Computed values

compound; space group; functional; alloy formation energy referenced to the Fd-3m phases of germanium and silicon [meV per atom]
ordered Si0.875Ge0.125; P-43m; Tersoff (force field); 3.062